DFT (r2SCAN) run on monoclinic Au4Cu2Zn3 (space group C2/m, #12) finished: density of states within about 0.4 eV of the Fermi energy = 0.262 states/eV per atom, arithmetic mean of the Voigt and Reuss shear moduli = 27.34 GPa, Hill Young's modulus EH = 76.93 GPa, isotropic Poisson ratio (VRH) = 0.407, polycrystalline longitudinal sound velocity = 3.571 km s⁻¹, S-wave velocity of the polycrystalline material = 1.415 km s⁻¹